Simulation summary

compound & system & method & remark & mean reaction energy (from zero up to this coverage) [eV] & mean reaction energy (from 12.1 per nm² up to this coverage) [eV] \\
\hline
bare Rh(111) following oxygen adsorption, 16.1 × 10¹⁴ cm⁻² O added & reaction 1/2 O2(g) → O(surface), cell area 0.75 nm² & r²SCAN+rVV10 & this method missed its lab check; r2SCAN+rVV10's magnetism here may be an artefact & -1.51 & -0.74 \\